First-principles data

compound	system	method	remark	bond length O-Si [Å]	bond length O-Si (to the adsorbate) [Å]
hydroxylated α-cristobalite SiO2(101) (single silanols, 4.9 OH/nm²)	surface O atom (bonded to Si, and to Si of the adsorbate; level with the adsorbate-free surface's top heavy atom) beside the adsorbed product of the step O-H* + SiMe2(NMe2)2 → O-SiMe2(NMe2)* + HNMe2, coverage 0.61 per nm²	r2SCAN+rVV10	the product may have lower forms	1.61	1.64